Calculated properties

Crystal  Space group  Method  Volume [Å3/atom]
Fe3 S2 Se1  P6̄2m  r²SCAN  15.9